## beta-Si3N4 (P6_3/m), Si–O complex (Si_{N}–O_{i}), charge 0, spin 1/2, on the N site with 3 Si at a mean 1.74 Å, about C1 symmetry, nucleus: N with 3 Si at 1.69 to 1.75 Å, 2.9 Å from the atom with the most spin
PBEsol on HSE06 geometries results
remark: this charge is never the stable one
¹⁴N Fermi contact hyperfine constant: 9.56 MHz
dipolar hyperfine coupling T of ¹⁴N (A∥ = A_iso + 2T): 2.13 MHz
CQ(¹⁴N): -1.62 MHz
net spin within the atom's Voronoi cell: 0.049 electrons